[PBEsol+D3] Zn4SbP3I4 in Cm: ΔE_mix vs. Cmcm ZnSbI and Cmcm ZnPI = 1.179 meV per atom